When EuIBr (#62) is calculated with r2SCAN+rVV10, the net magnetic moment is 2.33 μB/atom.
We ran DFT (r2SCAN) on Ca4IrSb (C2/c) and found that its net magnetic moment is 0.04 μB/atom.
We ran DFT (r2SCAN) on La3Co2Zn2 (#12) and found that its net magnetic moment is 0.00 μB/atom.
When Na3LiU2Se6 (#12) is calculated with r2SCAN+rVV10, the net magnetic moment is 0.33 μB/atom.